First-principles data

Q: What does HSE give for tetragonal Zn3SiSb2Te2 (P-4m2)?
A: The theoretical Eg (direct) is 0.78 eV.